PBE+rVV10L predicts that SrPd2As2(100) [I4/mmm] (film 8.9 angstroms in thickness) has a density of states within about 0.2 eV of the Fermi level of 0.423 states/eV per atom.
GGA-PBE gives the (11-20) surface of Ga2PSb [P3m1] (6.2 Å film) a surface energy of 0.4 J/m².
PW91 predicts that Ni2Ge(11-20) [P6_3/mmc] (film 6.0 angstroms in thickness) (remark: doubtful: it includes the strain energy of another functional's geometry) has a surface energy of 1.3 J/m².
GGA-PBEsol predicts that AlB2-type LuSi2(11-20) (film 8.2 angstroms in thickness) has a density of states within about 0.2 eV of the Fermi level of 0.311 states/eV per atom.
GGA-PBE gives Mo_W^{×} in W2Mo [P-3m1] (27-atom simulation cell) a density of states within about 0.4 eV of the Fermi level of 0.538 states/eV per atom.
GGA-PBEsol gives Ga_i^{×} in In2GaN3 [P3m1] (36-atom simulation cell) a theoretical gap between filled and empty levels of 0.000 eV.
GGA-PBEsol predicts that O_N (next to 6 Mo) in Mo3CrN4 [P-6m2] (1 in every 16 substituted) (remark: doubtful) has a density of states within about 0.4 eV of the Fermi level of 0.584 states/eV per atom.
PET-OMat-S+D3(BJ) (machine-learned potential) gives GeSi2N4 [P2_1/m] a formation energy of -0.9 eV per atom.
PBE+rVV10L gives RuCuAl4(100) [P4/nmm] (film 8.3 angstroms in thickness) a density of states within about 0.2 eV of the Fermi level of 0.402 states/eV per atom.
DFT-LDA gives SiGe7 [P-43m] a volume of 22 Å³ per atom.
WC gives Hf4ZrTiN6 [C2/m] a volume of 11 Å³ per atom.
GGA-PBE gives V_Si^{×} (site 3 of 6) in Ge2Si3 [Imm2] (30-atom simulation cell) a mean outward shift of the defect site's first shell of neighbours of -0.143 Å and a largest shift of a host atom of 0.212 Å.
SevenNet-l3i5 (machine-learned potential) gives V_C^{×} in Nb2AlC MAX phase (32-atom cell, μi = μi(pure element)) a formation energy of 2.0 eV.
PBE+D3(BJ) gives a sheet of ZrS2 [P-3m1] (2-layer slab) a theoretical band gap of 1.0 eV. When bulk ZrS2 (P-3m1) is measured, the band gap is 1.7 eV.
GGA-PBEsol gives a neutral Ga vacancy in Sc2GaAlN4 [I-4] (32-atom cell, from the pure elements) a formation energy of 7.7 eV.
GGA-PBEsol gives Ru_Ir (site 2 of 2) in PaIr3 [P4/mmm] (+2.4% (001) epitaxial strain, dopant fraction 1/24) a density of states within about 0.4 eV of the Fermi level of 0.578 states/eV per atom.